Computed values

r2SCAN+rVV10 run on amorphous-phase Zr2Al2O7, reaction Zr-O + HBr → Zr-Br + H-O of one molecule with one Zr-O bond, one typical bond of length 2.19 Å, attacked Zr linked to 7 O, leaving O linked to 1 Al and 3 Zr making 101°, 105° and 114° with the bond, clean site before exposure (remark: a learned potential made the glass) finished: atoms-in-molecules (AIM) charge on the Zr undergoing attack = 2.66 e, q_Bader(leaving O) = -1.44 e